First-principles data

Compound	Symmetry	Case	Method	Result	experiment
Pb2NbO4	I4/mmm	-	r²SCAN	mass per unit volume 8.963 g/cm3; mean nearest-neighbour distance 2.143 angstrom; length of lattice vector a 4.006 angstrom; mean bond length between the Pb site and its 9 nearest neighbours 2.824 angstrom	-
Nb2MnO6	P4_2/mnm, #136	-	HSE	mass per unit volume 5.305 g/cm3; mean nearest-neighbour distance 1.995 angstrom; length of lattice vector a 4.769 angstrom; c-axis length 9.270 angstrom; mean bond length between the Mn site and its 6 nearest neighbours 2.170 angstrom	Nb2MnO6 (manganocolumbite, Pbcn): density = 5.28 g/cm³
LuKO2	R-3m, #166	-	GGA-PBEsol	mass per unit volume 6.781 g/cm3; mean nearest-neighbour distance 2.374 angstrom; length of lattice vector a 3.364 angstrom; c-axis length 18.44 angstrom; mean bond length between the Lu site and its 6 nearest neighbours 2.252 angstrom	-
BiMg2SbN4	Pmn2_1, #31	-	HSE	mass per unit volume 6.053 g/cm3; mean nearest-neighbour distance 2.047 angstrom; length of lattice vector a 7.624 angstrom; b 5.793 angstrom; c-axis length 5.408 angstrom; mean bond length between the Bi site and its 4 nearest neighbours 2.346 angstrom	-
Hf6TaZr	Amm2, #38	-	r²SCAN	mass per unit volume 12.74 g/cm3; mean nearest-neighbour distance 2.988 angstrom; length of lattice vector a 4.703 angstrom; b 7.873 angstrom; c-axis length 9.455 angstrom; average distance from the Hf site to its first coordination shell 3.243 angstrom	-
TaYGe	P4/nmm, #129	-	r²SCAN	mass per unit volume 8.998 g/cm3; mean nearest-neighbour distance 2.841 angstrom; length of lattice vector a 4.030 angstrom; c-axis length 7.785 angstrom; mean bond length between the Ta site and its 8 nearest neighbours 2.816 angstrom	-
Zr3Ir2RhIn3	P-62m	-	r²SCAN	mass per unit volume 10.86 g/cm3; mean nearest-neighbour distance 2.779 angstrom; length of lattice vector a 7.697 angstrom; c-axis length 3.296 angstrom; mean bond length between the In site and its 4 nearest neighbours 2.750 angstrom	-
Al4GaSbAs4	Imm2, #44	-	r²SCAN	mass per unit volume 4.140 g/cm3; mean nearest-neighbour distance 2.477 angstrom; length of lattice vector a 4.081 angstrom; b 20.42 angstrom; c-axis length 5.767 angstrom; mean bond length between the Sb site and its 4 nearest neighbours 2.620 angstrom	-
Al5Ni3RhRu	P4mm, #99	-	r²SCAN	mass per unit volume 6.910 g/cm3; mean nearest-neighbour distance 2.512 angstrom; length of lattice vector a 2.938 angstrom; c-axis length 14.33 angstrom; mean bond length between the Rh site and its 14 nearest neighbours 2.734 angstrom	-
NiZn2O3	P-3m1, #164	-	GGA-PBEsol	mass per unit volume 6.942 g/cm3; mean nearest-neighbour distance 2.109 angstrom; length of lattice vector a 2.999 angstrom; c-axis length 7.293 angstrom; mean bond length between the Zn site and its 6 nearest neighbours 2.128 angstrom	-
Ni5Ge	Cmme, #67	spins antiparallel between neighbouring (110) planes	r²SCAN	mass per unit volume 9.335 g/cm3; mean nearest-neighbour distance 2.462 angstrom	-
SnCdZn2Ca2Ba	R3m, #160	-	r²SCAN	mass per unit volume 4.716 g/cm3; mean nearest-neighbour distance 3.001 angstrom; length of lattice vector a 4.797 angstrom; c-axis length 30.70 angstrom; mean bond length between the Sn site and its 3 nearest neighbours 2.792 angstrom	-
ZrU2	P6/mmm, #191	-	r²SCAN	mass per unit volume 15.30 g/cm3; mean nearest-neighbour distance 2.872 angstrom; length of lattice vector a 4.929 angstrom; c-axis length 2.925 angstrom; mean bond length between the Zr site and its 14 nearest neighbours 3.161 angstrom	-
WMo2TaSe8	P3m1	-	rVV10	mass per unit volume 7.565 g/cm3; mean nearest-neighbour distance 2.586 angstrom; length of lattice vector a 3.392 angstrom; c-axis length 26.18 angstrom; mean bond length between the Ta site and its 6 nearest neighbours 2.612 angstrom	-
ZnCo3Hf2	P-3m1, #164	-	r²SCAN	mass per unit volume 11.78 g/cm3; mean nearest-neighbour distance 2.566 angstrom; length of lattice vector a 4.302 angstrom; c-axis length 10.54 angstrom; average distance from the Hf site to its first coordination shell 2.784 angstrom	-
Al2Hf2C3	C2/m, #12	-	r²SCAN	mass per unit volume 8.431 g/cm3; mean nearest-neighbour distance 2.078 angstrom; length of lattice vector a 10.81 angstrom; b 3.235 angstrom; c-axis length 5.289 angstrom; conventional unit cell angle β 107.8 °	-